With PBE+D3(BJ), we obtain for In3GaSe2S2 in P3m1 a ΔH_f of -0.54 eV/atom.
With rev-vdW-DF2, we obtain for TiMoS4 in Cm a mean density of states in a window of roughly ±0.4 eV centred on E_F of 0.300 states/eV per atom.